Simulation summary

Crystal & Case & Theory & Remark & Dissociation energy D_0 [eV] \\
\hline
gas-phase dissociation Mg(OH)(acac)⁺ → Mg(OH)⁺ + acac & acac: acetylacetonato & ωB97M-V//ωB97X-D3(BJ) & not checked against measurements & 4.02 \\
the gas-phase dissociation SeMe(NiPr2)⁺ → Se(NiPr2) + CH3⁺ & - & ωB97M-V//ωB97X-D3(BJ) & not checked against measurements; the ion is at best metastable & 4.85 \\
gas-phase dissociation RuH(iPr-amd)(CO)2⁻ → RuH(CO)2 + iPr-amd⁻ & iPr-amd: N,N'-diisopropylacetamidinato & ωB97M-V//ωB97X-D3(BJ) & not checked against measurements & 3.03 \\
gas-phase dissociation W(CO)5(thf)⁺ → W(CO)5 + THF⁺ & thf: tetrahydrofuran & ωB97M-V//ωB97X-D3(BJ) & not checked against measurements; far from the other functionals & 3.62 \\
the gas-phase dissociation Te(OH)(OtBu)⁺ → Te(OH) + OtBu⁺ (rearranged) & - & ωB97M-V//ωB97X-D3(BJ) & not checked against measurements & 0.43 \\
the gas-phase dissociation MgH(NMe2)⁺ → MgH + NMe2⁺ (rearranged) & - & ωB97M-V//ωB97X-D3(BJ) & not checked against measurements & 1.46 \\
gas-phase dissociation CoCl2(thf)⁺ → CoCl(thf)⁺ + Cl & thf: tetrahydrofuran & ωB97M-V//ωB97X-D3(BJ) & not checked against measurements & 1.78 \\
gas-phase dissociation WCl5(py)⁺ → WCl4(py)⁺ + Cl & py: pyridine & ωB97M-V//ωB97X-D3(BJ) & not checked against measurements; far from the other functionals & 2.00 \\